* tetragonal Sr2Pb2HoCu3O8 (P4/mmm): DFT (r2SCAN) m_e* (∥ ab) 0.70 m_0, c-axis electron effective mass 3.1 m_0
* K3PrTm2Te6 (C2/m): r2SCAN+rVV10 a-axis electron effective mass 0.42 m_0, electron effective mass along [010] 0.42 m_0, m_e* (⊥ ab) 0.74 m_0
* monoclinic Rb2CeAcS4 (P2/m): r2SCAN+rVV10 electron effective mass along [010] 7.1 m_0, electron effective mass at 7° from the a axis 13 m_0, electron effective mass at 7° from c* 46 m_0
* triclinic C18H16Cl2N2O10 (P-1): r2SCAN+rVV10 electron effective mass at 12° from the a axis 3.3 m_0, electron effective mass m_e* at 16° to [110] 6.2 m_0, electron effective mass at 5° from c* 48 m_0